DFT results

[BEEF-vdW] 1T-Nb2CS2, pressurized to 0.5 GPa: average DOS within approximately ±0.2 eV of the Fermi level = 0.307 states/eV per atom
[r²SCAN] ZrSi2 in P6422, on the lattice of TaSi2: average DOS within approximately ±0.2 eV of the Fermi level = 0.393 states/eV per atom, arithmetic mean of the Voigt and Reuss shear moduli = 131.6 GPa, Young's modulus (Voigt–Reuss–Hill average) = 331.9 GPa, elastic stiffness c11 = 415.6 GPa, elastic stiffness c12 = 134.1 GPa, elastic stiffness c13 = 105.8 GPa; vs expt.: unstrained ZrSi2 (Cmcm): Young's modulus 262.82 GPa (293 K)